First-principles data

With PBEsol ΔSCF on r2SCAN+rVV10 geometries, we obtain for a surface Ta atom (bonded to 10 Ta, and to O of the adsorbate; 0.2 Å above the adsorbate-free surface's top heavy atom; one of 2 alike) beside intact adsorbed acetylacetone (enol) on pristine tantalum (110) substrate (0.81 nm⁻² coverage) (remark: its lab check passed, but had no case like this) a Ta 4f7/2 binding energy (referenced to the Fermi level, calibrated to one measured line) of 22.24 eV and an EB(Ta 4f7/2) − EB(substrate Ta 4f7/2) of 0.68 eV.